First-principles data

When an ultrathin sheet of Ga2Al4Se3S3 is calculated with RPBE (remark: doubtful), the mh* (harmonic average over directions) is 2.901 m0. We ran GGA-PBEsol on monoclinic AlIn4P3As2 in #8 (remark: without LO-TO splitting) and found that its top zone-centre optical mode is 411 cm-1. We ran GGA-PBEsol on trigonal ZnMg2Si3N6 in #157 (remark: doubtful: it includes the strain energy of another functional's geometry) and found that its enthalpy of mixing ΔH_mix from the P3m1 end members ZnSiN2 and MgSiN2 is -7.652 meV per atom. When ScAlO3 in R3c is calculated with GGA-PBE, the Debye characteristic temperature from elastic data is 767.6 K. When tetragonal AgLiS in #139 is calculated with GGA-PBEsol, the electron effective mass m* is 0.35 m0. When a neutral Sn-on-Hf antisite in HfSnO4 in Cmmm (24-atom cell) is calculated with GGA-PBE, the calculated max. energy gap near EF is 1.974 eV and the calculated HOMO-LUMO gap is 1.974 eV. When zircon-type lutetium orthophosphate (110) in #141 (4.8-Å-thick slab) is calculated with PBE+D3, the E_vac − E_VBM is 7.30 eV. When L12 TiPd3 in Pm-3m is calculated with GGA-PBE, the electronic density of states near the Fermi level (within about 0.4 eV) is 0.369 states/eV per atom. We ran revPBE on the Va_C× defect (next to 1 Si and 3 Zr) in trigonal ZrSiC2 in #156 (cell size N_atoms = 32) and found that its calculated max. energy gap near EF is 0.524 eV and its calculated HOMO-LUMO gap is 0.000 eV. When rhombohedral ZnGeHfSnO6 in #146 is calculated with GGA-PBEsol (remark: doubtful: the cell and its end members may not have kept one structure), the enthalpy of mixing ΔH_mix from the R3 end members ZnGeSn2O6 and ZnGeHf2O6 is 5.527 meV per atom. We ran GGA-PBEsol on alpha-quartz silicon dioxide (0001) (9.2-Å-thick slab) and found that its E_vac − E_VBM is 8.42 eV. In experiments on SiO2 (amorphous), the ionisation energy is 9.4 eV. When rhombohedral CdLi4P2 (11-20) in #166 (6.6-Å-thick slab) is calculated with BLYP, the surface formation energy is 0.47 J/m². We ran LDA on an ultrathin sheet of hexagonal indium(II) sulfide (InS) in #187 (3L) and found that its energy of cleavage is 0.18 J/m². We ran GGA-PBEsol on the (11-20) surface of MnBi in P63/mmc (8.3 Å film) and found that its magnetic moment is 1.70 μ_B/atom. We ran vdW-DF-C09 on the Se_Mg× defect in kieserite-type MgH2SeO5 (36-atom simulation cell, with respect to the elemental phases) (remark: doubtful: it includes the strain energy of another functional's geometry) and found that its formation energy E_f is 7.40 eV. When Al5GaAs6 in P31m is calculated with GFN1-xTB (tight binding), the highest zone-center phonon frequency of the computed cell is 341.7 cm-1 and the enthalpy of mixing ΔH_mix from the P63mc end members GaAs and AlAs is -16 meV per atom.